Computed values

| Compound | System | Theory | Remark | Initial-state oxygen 1s core-electron binding energy minus its mean value in the film without defects [eV] | Initial-state oxygen 1s core-electron binding energy minus that of the same atom without the defect [eV] |
|---|---|---|---|---|---|
| low-density a-InGaZnO4 model with ρ = 5.53 g·cm⁻³ | O atom (bonded to 1 In, 1 Ga and 1 Zn; 2.67 Å from the defect) at an O vacancy (charge 0; the missing O was bonded to 1 In, 1 Ga and 2 Zn; nearest metals Ga at 1.6 Å, Zn at 1.8 Å, In at 2.2 Å, Zn at 2.6 Å and Ga at 3.5 Å) | DFT-r2SCAN | not checked against measurements; a learned potential made the glass; with the core hole its sign may differ | -0.07 | 0.17 |